Within r2SCAN, KLu$_2$TaO$_6$ (C2/m, #12) is found to have a mean interatomic distance between tantalum and its 5 nearest neighbouring atoms of 1.932 angstrom.